(110) ordered TiSi0.5Ge0.5 surface in P2/m, No. 10, 9.1 Å film by PBE => surface energy 1.2 J/m²
(0001) corundum-type Ti2O3 surface, 9.3 Å film by r2SCAN (remark: doubtful: it includes the strain energy of another functional's geometry) => surface energy 1.8 J/m²
(001) face-centered cubic Ru surface, 5.6 Å film by PET-OMat-S (machine-learned potential) => surface energy 3.1 J/m²
(110) ZrPtGe surface in F-43m, No. 216, 4.3 Å film by SevenNet-0 (machine-learned potential) => surface energy 1.4 J/m²
(11-20) AgCuAl2 surface in R3m, No. 160, 4.3 Å film by MACE-MPA-0 (machine-learned potential) => surface energy 1.0 J/m²
(001) Ni3Al4 surface in C2/m, No. 12, 9.1 Å film by PBEsol (remark: doubtful: it includes the strain energy of another functional's geometry) => surface energy 1.8 J/m²
(110) fluorite-type PtAl2 surface in Fm-3m, No. 225, 8.4 Å film by PET-MAD-S 1.6 (machine-learned potential) => surface energy 1.4 J/m²
(110) In surface in Im-3m, No. 229, 5.4 Å film by optB88-vdW => surface energy 0.5 J/m² [expt.: In (I4/mmm): mean surface energy 0.674 J/m² (high temperature, near melting point)]
CoIr2 in P-3m1, (0001) surface, 19.1 Å film by MACE-MPA-0 (machine-learned potential) => surface energy 1.9 J/m²
C14 Laves phase CaLi2 in P63/mmc, (10-10) surface, 15.9 Å film by r2SCAN => surface energy 0.5 J/m²
(110) LaB6 surface in Pm-3m, No. 221, 5.9 Å film by PBE => surface energy 2.8 J/m²
Sc3Ga2N5 in C2/m, (001) surface, 4.9 Å film by PBEsol => surface energy 2.0 J/m²
(11-20) Ti2Sn surface in P6_3/mmc, No. 194, 4.7 Å film by PBE (remark: doubtful: it includes the strain energy of another functional's geometry) => surface energy 1.3 J/m²
wurtzite CuCl in P63mc, (10-10) surface, 6.6 Å film by BLYP (remark: doubtful: it includes the strain energy of another functional's geometry) => surface energy 0.1 J/m²
(010) ZrAs2 surface in Pnma, No. 62, 5.5 Å film by PET-MAD-S 1.6 (machine-learned potential) => surface energy 1.3 J/m²
(010) ordered Hf0.5Zr0.5Si surface in P2_1/m, No. 11, 5.7 Å film by PET-MAD-S 1.6 (machine-learned potential) => surface energy 2.0 J/m²
(010) MgCd2Te3 surface in Imm2, No. 44, 20.6 Å film by r2SCAN+rVV10 (remark: doubtful: it includes the strain energy of another functional's geometry) => surface energy 0.4 J/m²
(110) Sr surface in Im-3m, No. 229, 13.2 Å film by PBEsol => surface energy 0.4 J/m²
Ti in Fm-3m, (110) surface, 10.0 Å film by PBE (remark: doubtful: it includes the strain energy of another functional's geometry) => surface energy 1.9 J/m² [expt.: Ti (phase not stated): mean surface energy 1.69 J/m² (solid-vapor, at the melting point)]
(11-20) Ba2PCl surface in R-3m, No. 166, 11.4 Å film by r2SCAN (remark: doubtful: it includes the strain energy of another functional's geometry) => surface energy 0.7 J/m²
(100) TiSiO4 surface in Pmn2_1, No. 31, 7.1 Å film by SevenNet-l3i5 (machine-learned potential) => surface energy 1.6 J/m²
(111) Mg3Sc surface in Pm-3m, No. 221, 7.8 Å film by revPBE (remark: doubtful: it includes the strain energy of another functional's geometry) => surface energy 0.8 J/m²
(001) Ta2C surface in Pbcn, No. 60, 10.7 Å film by WC (remark: doubtful: it includes the strain energy of another functional's geometry) => surface energy 4.0 J/m²
(001) Au surface, 12.2 Å film by PBEsol => surface energy 1.2 J/m² [expt.: Au (Fm-3m): mean surface energy 1.41 J/m² (at melting point, in vacuum, zero creep)]
(110) YSc3InN5 surface in I4mm, No. 107, 9.2 Å film by PBEsol => surface energy 1.1 J/m²
(001) alpha-cristobalite-like CO2 surface in P4_12_12, No. 92, 5.6 Å film by PBEsol => surface energy -0.5 J/m²
(001) rock-salt ZrN surface, 15.9 Å film by LDA (remark: doubtful: it includes the strain energy of another functional's geometry) => surface energy 1.8 J/m²
(11-20) trigonal LiNbO3 surface, 7.7 Å film by vdW-DF-cx (remark: doubtful: it includes the strain energy of another functional's geometry) => surface energy 1.4 J/m²
(001) Zr2Ag surface in I4/mmm, No. 139, 6.0 Å film by r2SCAN => surface energy 2.5 J/m²
hcp Pt in P63/mmc, (11-20) surface, 4.1 Å film by PET-OMat-S (machine-learned potential) => surface energy 1.8 J/m² [expt.: Pt (Fm-3m): mean surface energy 2.28 J/m² (at the melting point)]
(001) Ti3GaAl2 surface in P2/m, No. 10, 6.9 Å film by PBE => surface energy 1.7 J/m²
(001) Ir surface, 5.8 Å film by PBEsol => surface energy 3.3 J/m²